Simulation summary

When N-decorated O vacancy near the interface of amorphous SiO2 on amorphous InGaZnO4 (1.2 Å into the amorphous InGaZnO4 from interface 2) is calculated with TASK (remark: one site in one model; the glass itself may hold the carrier; the same calculation in HSE06 missed its lab check), the Fermi level above the amorphous InGaZnO4 VBM at which charge states 0 and -1 have equal formation energy is 0.33 eV.
We ran DFT-r2SCAN on Fe on Ga's site near the interface of amorphous Al2O3 on amorphous InGaZnO4 (2.3 Å into the amorphous InGaZnO4 from interface 1) (remark: one site in one model; the glass itself may hold the carrier; the same calculation in HSE06 missed its lab check) and found that its Fermi level above the amorphous InGaZnO4 VBM at which charge states +2 and +1 have equal formation energy is 0.06 eV and its Fermi level above the amorphous InGaZnO4 VBM at which charge states +1 and 0 have equal formation energy is 0.98 eV.